First-principles data

| formula | case | functional | remark | total electron-impact ionization cross section at 10 eV [Å²] | total electron-impact ionization cross section at 12 eV [Å²] | total electron-impact ionization cross section at 15 eV [Å²] | total electron-impact ionization cross section at 20 eV [Å²] | total electron-impact ionization cross section at 30 eV [Å²] | total electron-impact ionization cross section at 50 eV [Å²] |
|---|---|---|---|---|---|---|---|---|---|
| gaseous HfO2 | name: hafnium dioxide | binary-encounter-Bethe (BEB) theory on G0W0 levels//ωB97X-D3(BJ) | not checked against measurements | 0.0922 | 0.891 | 2.41 | 4.41 | 6.78 | 8.75 |